Simulation summary

- trigonal NbW₂S₃Se₃ (P3m1), neutral vacant Se site (site 1 of 3), supercell size: 36 atoms: r2SCAN+rVV10 density of electronic states g(E) within roughly 0.4 eV on either side of the Fermi level 0.144 states/eV per atom
- orthorhombic W₄PtCuAl₁₀ (Fmmm), Sn at the Al position (next to 6 Al, 1 Cu, 1 Pt and 4 W), 1/20 substitution: AM05 density of electronic states g(E) within roughly 0.4 eV on either side of the Fermi level 0.327 states/eV per atom
- trigonal ZrCuAl (P31m), neutral antisite Cu on the Al sublattice, supercell size: 27 atoms: HSE06 hybrid DFT density of electronic states g(E) within roughly 0.4 eV on either side of the Fermi level 0.396 states/eV per atom
- monoclinic TiHf₅C₅N (P2/m): r2SCAN+SOC density of electronic states g(E) within roughly 0.4 eV on either side of the Fermi level 0.154 states/eV per atom
- monoclinic CaPd₆In₆ (C2/m), neutral antisite Pd on the In sublattice (14-fold site), supercell size: 26 atoms: r2SCAN+SOC density of electronic states g(E) within roughly 0.4 eV on either side of the Fermi level 0.442 states/eV per atom
- tetragonal Zr₅Te₄ (I4/m), Lu at the Zr position (7-fold site), 1/15 substitution: r2SCAN meta-GGA density of electronic states g(E) within roughly 0.4 eV on either side of the Fermi level 0.654 states/eV per atom
- tetragonal PtAgCu₃ (I4mm), neutral vacant Pt site, supercell size: 45 atoms: HSE06 hybrid DFT density of electronic states g(E) within roughly 0.4 eV on either side of the Fermi level 0.256 states/eV per atom
- trigonal SrLaAg₂Ge₂ (P-3m1), neutral C interstitial, supercell size: 24 atoms: r2SCAN meta-GGA density of electronic states g(E) within roughly 0.4 eV on either side of the Fermi level 0.429 states/eV per atom
- SrNiCuZn (R3m), Pt substituting for Ni, 1 in 8: r2SCAN+rVV10 density of electronic states g(E) within roughly 0.4 eV on either side of the Fermi level 0.464 states/eV per atom
- tetragonal Ca₅Mg₄Y (P4/mmm): r2SCAN meta-GGA density of electronic states g(E) within roughly 0.4 eV on either side of the Fermi level 1.012 states/eV per atom
- monoclinic Ag₈Si (C2/m): vdW-DF3-opt1 (remark: doubtful) density of electronic states g(E) within roughly 0.4 eV on either side of the Fermi level 0.269 states/eV per atom
- monoclinic Co₇NiB₈ (Pm): DFT-LDA density of electronic states g(E) within roughly 0.4 eV on either side of the Fermi level 0.327 states/eV per atom